At the PBEsol on HSE06 geometries level, a Ca substitutional on Hf neighboring a F substitutional on O in baddeleyite-type hafnium dioxide (charge 0, spin 1/2, on the O site with 3 Hf at a mean 2.08 Å, about C1 symmetry, nucleus: O with 1 O at 2.13 Å and 4 Hf at 2.21 to 2.34 Å, 2.13 Å from the atom with the most spin) (remark: this charge is never the stable one) shows an a_iso(¹⁷O) of -49.6 MHz, a ¹⁷O anisotropic hfi parameter (A∥ − a)/2 of -54.3 MHz, a ¹⁷O quadrupole coupling constant of -5.27 MHz and a spin density integrated over the atom's Voronoi cell of 0.346 electrons.